Computed values

At the PBEsol level, the Nb-V-Au compound Nb<sub>2</sub>VAu<sub>2</sub> (space group I4/mmm) shows an elastic tensor component C<sub>33</sub> of 259.6 GPa, an elastic tensor component C<sub>44</sub> of 38.17 GPa, a directionally averaged bare plasma frequency of 4.182 eV, a basal-plane Drude plasma energy ħω_p of 4.484 eV, a c-axis unscreened plasma energy of 3.501 eV and an orientationally averaged ρλ figure of merit of 11.31 10⁻¹⁶ Ω m².

According to PBEsol, La2AuO2 (space group I4/mmm) has an elastic tensor component C<sub>33</sub> of 104.1 GPa, an elastic tensor component C<sub>44</sub> of 7.09 GPa, a directionally averaged bare plasma frequency of 3.227 eV, a basal-plane Drude plasma energy ħω_p of 3.908 eV, a c-axis unscreened plasma energy of 0.835 eV and an orientationally averaged ρλ figure of merit of 24.11 10⁻¹⁶ Ω m².

According to PBEsol, YScCSe (space group P6<sub>3</sub>mc) has an elastic tensor component C<sub>33</sub> of 231.1 GPa, an elastic tensor component C<sub>44</sub> of 82.47 GPa, a Poisson's ratio from the Hill-averaged bulk and shear moduli of 0.226, a longitudinal sound speed in the polycrystalline material of 6.386 km s⁻¹, a polycrystalline shear wave velocity of 3.798 km s⁻¹ and a Debye temperature from elastic constants of 480.0 K.

At the PBEsol level, Cu<sub>3</sub>TaSe<sub>3</sub>Te (space group R3m) shows an elastic tensor component C<sub>33</sub> of 71.84 GPa, an elastic tensor component C<sub>44</sub> of 29.38 GPa, an ω<sub>max</sub>(Γ) of the simulation cell of 276.8 cm^-1, a Poisson's ratio from the Hill-averaged bulk and shear moduli of 0.237, a longitudinal sound speed in the polycrystalline material of 3.301 km s⁻¹ and a polycrystalline shear wave velocity of 1.937 km s⁻¹.

At the HSE06 level, Mg2Y2HgAu3 (space group I4mm) shows an elastic tensor component C<sub>33</sub> of 113.6 GPa, an elastic tensor component C<sub>44</sub> of 35.83 GPa, a Poisson's ratio from the Hill-averaged bulk and shear moduli of 0.295, a longitudinal sound speed in the polycrystalline material of 3.425 km s⁻¹, a polycrystalline shear wave velocity of 1.847 km s⁻¹ and a Debye temperature from elastic constants of 221.8 K.

According to PBEsol, WNb6Pd (space group I4/mmm) has an elastic tensor component C<sub>33</sub> of 300.4 GPa, an elastic tensor component C<sub>44</sub> of 66.53 GPa, a Poisson's ratio from the Hill-averaged bulk and shear moduli of 0.353, a longitudinal sound speed in the polycrystalline material of 5.336 km s⁻¹, a polycrystalline shear wave velocity of 2.545 km s⁻¹ and a Debye temperature from elastic constants of 331.8 K.

At the PBEsol level, NbWTi2C4 (space group R3m, #160) shows an elastic tensor component C<sub>33</sub> of 530.4 GPa, an elastic tensor component C<sub>44</sub> of 231.1 GPa, a Poisson's ratio from the Hill-averaged bulk and shear moduli of 0.227, a longitudinal sound speed in the polycrystalline material of 8.278 km s⁻¹, a polycrystalline shear wave velocity of 4.921 km s⁻¹ and a Debye temperature from elastic constants of 746.7 K.

At the PBEsol level, VWMo<sub>2</sub>Si<sub>8</sub> (vanadium tungsten molybdenum silicide) (space group P4/mmm) shows an elastic tensor component C<sub>33</sub> of 505.8 GPa, an elastic tensor component C<sub>44</sub> of 209.0 GPa, a Poisson's ratio from the Hill-averaged bulk and shear moduli of 0.171, a longitudinal sound speed in the polycrystalline material of 8.125 km s⁻¹, a polycrystalline shear wave velocity of 5.120 km s⁻¹ and a Debye temperature from elastic constants of 711.5 K.

At the PBEsol level, ZnSiO<sub>3</sub> (space group R32) shows an elastic tensor component C<sub>33</sub> of 430.4 GPa, an elastic tensor component C<sub>44</sub> of 86.13 GPa, a Poisson's ratio from the Hill-averaged bulk and shear moduli of 0.332, a longitudinal sound speed in the polycrystalline material of 8.082 km s⁻¹, a polycrystalline shear wave velocity of 4.054 km s⁻¹ and a Debye temperature from elastic constants of 653.9 K.

According to PBEsol, the Zr-Fe-Zn compound Zr<sub>2</sub>FeZn<sub>3</sub> (space group R-3m) has an elastic tensor component C<sub>33</sub> of 218.3 GPa, an elastic tensor component C<sub>44</sub> of 83.06 GPa, an ω<sub>max</sub>(Γ) of the simulation cell of 311.4 cm^-1, a maximum local spin moment of 1.729 Bohr magnetons, a Poisson's ratio from the Hill-averaged bulk and shear moduli of 0.268 and a longitudinal sound speed in the polycrystalline material of 5.225 km s⁻¹.

At the PBEsol level, the Ca-La-Ru compound Ca<sub>2</sub>La<sub>2</sub>Ru (space group P4/mmm) shows an elastic tensor component C<sub>33</sub> of 57.88 GPa, an elastic tensor component C<sub>44</sub> of 13.52 GPa, a directionally averaged bare plasma frequency of 2.762 eV, a basal-plane Drude plasma energy ħω_p of 2.869 eV, an orientationally averaged ρλ figure of merit of 25.57 10⁻¹⁶ Ω m² and a ρ<sub>0λ</sub> within the basal plane of 23.88 10⁻¹⁶ Ω m².

According to PBEsol, HfZrPd<sub>2</sub>Cu<sub>2</sub>Al<sub>2</sub> (space group P-4m2) has an elastic tensor component C<sub>33</sub> of 181.8 GPa, an elastic tensor component C<sub>44</sub> of 56.26 GPa, a Poisson's ratio from the Hill-averaged bulk and shear moduli of 0.391, a longitudinal sound speed in the polycrystalline material of 4.803 km s⁻¹, a polycrystalline shear wave velocity of 2.035 km s⁻¹ and a Debye temperature from elastic constants of 275.1 K.

At the HSE06 level, the Y-Co-Ga compound Y<sub>3</sub>Co<sub>2</sub>Ga (space group P4/mmm) shows an elastic tensor component C<sub>33</sub> of 131.0 GPa, an elastic tensor component C<sub>44</sub> of 54.02 GPa, a maximum local spin moment of 1.693 Bohr magnetons, a Poisson's ratio from the Hill-averaged bulk and shear moduli of 0.193, a longitudinal sound speed in the polycrystalline material of 4.850 km s⁻¹ and a polycrystalline shear wave velocity of 2.991 km s⁻¹.

At the PBEsol level, CsScBiH (cesium scandium bismuth hydride) (space group P3m1) shows an elastic tensor component C<sub>33</sub> of 19.53 GPa, an elastic tensor component C<sub>44</sub> of 8.87 GPa, a Poisson's ratio from the Hill-averaged bulk and shear moduli of 0.338, a longitudinal sound speed in the polycrystalline material of 2.420 km s⁻¹, a polycrystalline shear wave velocity of 1.197 km s⁻¹ and a Debye temperature from elastic constants of 124.2 K.

According to PBEsol, the Mg-Hf-Cu-Ga compound MgHfCu<sub>2</sub>Ga<sub>2</sub> (space group P-3m1) has an elastic tensor component C<sub>33</sub> of 132.2 GPa, an elastic tensor component C<sub>44</sub> of 37.76 GPa, a directionally averaged bare plasma frequency of 5.420 eV, a basal-plane Drude plasma energy ħω_p of 5.245 eV, a c-axis unscreened plasma energy of 5.754 eV and an orientationally averaged ρλ figure of merit of 13.39 10⁻¹⁶ Ω m².

According to LDA, KScS<sub>2</sub> (potassium scandium sulfide) (space group P-3m1) has an elastic tensor component C<sub>33</sub> of 127.6 GPa, an elastic tensor component C<sub>44</sub> of 32.77 GPa, a Poisson's ratio from the Hill-averaged bulk and shear moduli of 0.259, a longitudinal sound speed in the polycrystalline material of 6.205 km s⁻¹, a polycrystalline shear wave velocity of 3.540 km s⁻¹ and a Debye temperature from elastic constants of 420.4 K.

According to PBEsol, TaNbMoP<sub>3</sub> (tantalum niobium molybdenum phosphide) (space group R3) has an elastic tensor component C<sub>33</sub> of 441.3 GPa, an elastic tensor component C<sub>44</sub> of 201.4 GPa, a Poisson's ratio from the Hill-averaged bulk and shear moduli of 0.242, a longitudinal sound speed in the polycrystalline material of 6.809 km s⁻¹, a polycrystalline shear wave velocity of 3.972 km s⁻¹ and a Debye temperature from elastic constants of 531.3 K.

At the PBEsol level, CaRhN (calcium rhodium nitride) (space group P4<sub>2</sub>/mmc) shows an elastic tensor component C<sub>33</sub> of 78.09 GPa, an elastic tensor component C<sub>44</sub> of 42.53 GPa, a Poisson's ratio from the Hill-averaged bulk and shear moduli of 0.285, a longitudinal sound speed in the polycrystalline material of 5.711 km s⁻¹, a polycrystalline shear wave velocity of 3.131 km s⁻¹ and a Debye temperature from elastic constants of 416.1 K.

At the PBEsol level, CaTa<sub>2</sub>O<sub>6</sub> (calcium tantalum oxide) (space group P4/mmm) shows an elastic tensor component C<sub>33</sub> of 472.1 GPa, an elastic tensor component C<sub>44</sub> of 53.55 GPa, a Poisson's ratio from the Hill-averaged bulk and shear moduli of 0.303, a longitudinal sound speed in the polycrystalline material of 7.051 km s⁻¹, a polycrystalline shear wave velocity of 3.746 km s⁻¹ and a Debye temperature from elastic constants of 524.3 K.

According to HSE06, WPt2In (space group P4/mmm) has an elastic tensor component C<sub>33</sub> of 300.2 GPa, an elastic tensor component C<sub>44</sub> of 40.98 GPa, a Poisson's ratio from the Hill-averaged bulk and shear moduli of 0.378, a longitudinal sound speed in the polycrystalline material of 4.077 km s⁻¹, a polycrystalline shear wave velocity of 1.805 km s⁻¹ and a Debye temperature from elastic constants of 239.2 K.

At the PBEsol level, LaRuZnB<sub>2</sub> (lanthanum ruthenium zinc boride) (space group I-4m2) shows an elastic tensor component C<sub>33</sub> of 158.0 GPa, an elastic tensor component C<sub>44</sub> of 60.26 GPa, a directionally averaged bare plasma frequency of 4.445 eV, a basal-plane Drude plasma energy ħω_p of 4.792 eV, a c-axis unscreened plasma energy of 3.653 eV and an orientationally averaged ρλ figure of merit of 10.42 10⁻¹⁶ Ω m².

At the PBEsol level, Zn2AsBr (space group I-42d, #122) shows an elastic tensor component C<sub>33</sub> of 66.18 GPa, an elastic tensor component C<sub>44</sub> of 21.51 GPa, a Poisson's ratio from the Hill-averaged bulk and shear moduli of 0.328, a longitudinal sound speed in the polycrystalline material of 3.656 km s⁻¹, a polycrystalline shear wave velocity of 1.848 km s⁻¹ and a Debye temperature from elastic constants of 212.7 K.

According to PBEsol, Sc3CuIn2Al3 (space group P-62m) has an elastic tensor component C<sub>33</sub> of 130.4 GPa, an elastic tensor component C<sub>44</sub> of 76.53 GPa, a Poisson's ratio from the Hill-averaged bulk and shear moduli of 0.273, a longitudinal sound speed in the polycrystalline material of 5.462 km s⁻¹, a polycrystalline shear wave velocity of 3.050 km s⁻¹ and a Debye temperature from elastic constants of 380.0 K.

According to PBEsol, Sc<sub>4</sub>Ga<sub>2</sub>CN (space group P-3m1) has an elastic tensor component C<sub>33</sub> of 207.9 GPa, an elastic tensor component C<sub>44</sub> of 63.35 GPa, a Poisson's ratio from the Hill-averaged bulk and shear moduli of 0.225, a longitudinal sound speed in the polycrystalline material of 6.663 km s⁻¹, a polycrystalline shear wave velocity of 3.968 km s⁻¹ and a Debye temperature from elastic constants of 518.5 K.